Crystal	Space group	Case	Theory	Remark	Result
L11 PdPt	-	-	GGA-PBEsol	doubtful	density of states within about 0.4 eV of the Fermi energy 1.537 states/eV per atom
Co2NiRuSi8	Pmm2, orthorhombic	-	AM05	-	density of states within about 0.4 eV of the Fermi energy 0.366 states/eV per atom
Ti2SnMoS8	C2/m, monoclinic	+1.8% shear strain between [010] and [100]	GGA-PBEsol	-	density of states within about 0.4 eV of the Fermi energy 0.407 states/eV per atom; E(ε) − E(0) 0.758 meV per atom; shear stress σ_s 0.655 GPa
MoFe2Al	I4/mmm	-4.5% biaxial strain in the (001) plane, other dimensions held	r²SCAN	-	density of states within about 0.4 eV of the Fermi energy 0.524 states/eV per atom; maximum atom-resolved spin moment 1.804 Bohr magnetons; E(ε) − E(0) 76.59 meV per atom; avg. in-plane stress (+ = tension) -23.30 GPa